DFT results

Formula; Space group; System; Functional; Remark; Result
Al2GaIn2As5 (100) surface; C2; film thickness 18.5 Å; optB88-vdW; -; VBM depth below vacuum 4.69 eV
HgK2Cs2As2; R-3m; neutral Cs vacancy, vs. pure elements, 28 atoms/cell; DFT (PBEsol); -; E_form 1.54 eV
Sn3InCuAu; P3m1; -; vdW-DF-C09; -; density of states within about 0.4 eV of the Fermi energy 0.389 states/eV per atom
scandium aluminate; P2_1/m; -; HSE06 hybrid DFT; -; min. internuclear distance 1.753 Å
BiY6Sb2O6; Fmmm; -; r2SCAN meta-GGA; -; average volume per atom 19.8 Å^3/atom
Cu2LaGeSi; I4mm; Si-site Sb, substituted fraction x = 1/5; r2SCAN meta-GGA; -; "cell length a 4.216 Å; lattice constant c 10.14 Å; mean dopant-site bond length (CN = 5) 2.671 Å; volumetric strain based on volume per atom 2.669 %"
InGa5N3As3; P3m1; Si substituting for N (site 1 of 3), 1 in 12; HSE06 hybrid DFT; -; computed energy of the lowest unoccupied state relative to the highest occupied state 0.000 eV
B2 PdAl; Pm-3m; V substituting for Al, 1 in 16; r2SCAN+D3(BJ)-ATM; doubtful; ΔE_sub 1.47 eV
GaAl2AsSb2; P3m1; Sn substituting for Al (site 1 of 4), 1 in 16; HSE06 hybrid DFT; doubtful; "net μ_spin per cell 0.000 Bohr magnetons; maximum spin magnetic moment on a single atom 0.000 Bohr magnetons"
AuRh2Y5; Fmmm; Au-site Pd, substituted fraction x = 1/4; r2SCAN meta-GGA; -; density of states within about 0.4 eV of the Fermi energy 0.812 states/eV per atom
NbSeI (110) surface; F-43m; film thickness 9.4 Å; r2SCAN+SOC; doubtful: it includes the strain energy of another functional's geometry; E_surf 0.69 J/m^2
AlInP2; Cm; neutral interstitial F, vs. pure elements, 36 atoms/cell; PET-MAD-S 1.6 (machine-learned potential); -; E_form -2.83 eV
Cu4La4S7O; R3m; -; DFT (PBEsol); -; "threshold energy for strong absorption (10 per micrometer) 1.677 eV; reflectivity at 589 nm 19.79 %; n at 589 nm 2.508; absorption index k at 589 nm 0.450; n at 193 nm 2.049; absorption index k at 193 nm 1.523"
Mg2Ge2PAs3; C2; -; PET-OMat-S (machine-learned potential); -; average volume per atom 24.8 Å^3/atom
HfSeTe; P-3m1; 2D form, 1-layer-thick film; rev-vdW-DF2; -; density of states within about 0.2 eV of the Fermi energy 0.248 states/eV per atom
RuCoP2; P2_1/m; neutral P on the Ru site, calculated in a cell of 32 atoms; r2SCAN meta-GGA; -; maximum displacement of a host atom from its unrelaxed position 0.281 Å